DFT results

Q: What does RPBE on r2SCAN geometries give for the recoil ejection of HfCl from the surface of initially bare monoclinic HfO2(-111), then modified (O replaced by 2 Cl: 0.8 per nm²) (kick along the outward normal to the group HfCl as a whole with ligands that it shared with its neighbours, which has 5 Hf-O, 1 Hf-Cl and 1 Cl-Hf bonds to the surface and whose Hf lies 1.77 Å below the highest atom, 1.31 nm² cell at 0 K) (remark: not checked against measurements)?
A: The frozen-atom removal energy (to take neutral HfCl far away with every atom frozen) is 18.68 eV.